We ran LDA (VWN) on Al₃IrLa (space group #107) and found that its DOS near E_F (about ±0.2 eV) is 0.633 states/eV per atom.

When an InAg(100) slab (space group #11) (9.7 Å slab) is calculated with HSE06 hybrid DFT (remark: doubtful), the DOS near E_F (about ±0.2 eV) is 0.274 states/eV per atom.